PET-MAD-S 1.6 (machine-learned potential) predicts that Hf2Zr2SiC2 (Cmcm) has an atomic volume of 15.7 Å³ per atom. LDA predicts that CuInSeS (Cc) has an atomic volume of 21.9 Å³ per atom. SevenNet-l3i5 (machine-learned potential) gives V8N (P42/mnm) an atomic volume of 12.6 Å³ per atom. r2SCAN gives GaSbO4 (C2/m) an atomic volume of 12.4 Å³ per atom. MACE-MPA-0 (machine-learned potential) predicts that PS4Sc4 (I4/m) has an atomic volume of 19.7 Å³ per atom. PBEsol predicts that CSSc4Se2 (Cmmm) has an atomic volume of 17.4 Å³ per atom. LDA gives FeHf2PdSb2 (I-42d) an atomic volume of 19.0 Å³ per atom. r2SCAN gives IrRu3 (Pmmn) an atomic volume of 13.7 Å³ per atom.